With LDA, we obtain for ScIn3N4 (P-43m) an energy of mixing from ScN and InN in the F-43m structure of 5.944 meV/atom. Calculations on ScInN2 (P-4m2) with PBEsol (remark: doubtful: it includes the strain energy of another functional's geometry) yield an energy of mixing from ScN and InN in the F-43m structure of 5.843 meV/atom.